Compound & Space group & Method & Remark & Electron mass in the heaviest direction [mₑ] & Hole mass in the heaviest direction [mₑ] \\
\hline
monoclinic RhZnNa₂O₄ & P2/c, #13 & a calculation of effective masses (r2SCAN on HSE06's structure, without spin-orbit coupling) & or more & 50 & 50 \\